- Ba2Au3Ga4Ge (P-4m2), neutral germanium-on-gold antisite defect (4-fold site), simulation box of 30 atoms: r2SCAN+SOC density of states within about 0.4 eV of the Fermi level 0.435 states/eV per atom
- Pb3SnS4 (P2_1/m), lead-site antimony (site 2 of 3), 1 out of 12: PBEsol theoretical gap between filled and empty levels 0.000 eV
- titanite-type CaGe2O5 (C2/c): r2SCAN+D3(BJ)-ATM theoretical widest gap near the Fermi level 3.545 eV, theoretical gap between filled and empty levels 3.545 eV
- WCo7Rh (Imm2): r2SCAN+rVV10 magnetic moment 1.24 μB per atom
- Ag2HPO4 (disilver hydrogen phosphate) (P3_112), silver-site mercury (5-fold site), 1 out of 6: PBEsol substitution energy 0.19 eV
- W5Ag2 (C2/m), (110) facet, film thickness 8.7 Å: r²SCAN theoretical band gap 0.00 eV
- Ti6Sn2O (Fm-3m): PBEsol density of states within about 0.2 eV of the Fermi level 1.237 states/eV per atom
- Ba2La2NiTe2O12 (R-3), neutral lanthanum monovacancy, 38-atom host supercell, chemical potentials taken from the elemental phases: HSE06 (remark: doubtful: it includes the strain energy of another functional's geometry) formation energy 15.14 eV